We ran WC on cubic CdPt3 (Pm-3m, #221) and found that its computed VBM–CBM gap is 0.0 eV. We ran PET-MAD-S 1.6 (machine-learned potential) on CdHg4S5 (R3m) (remark: without LO-TO splitting) and found that its highest optical phonon frequency at Γ is 282 1/cm.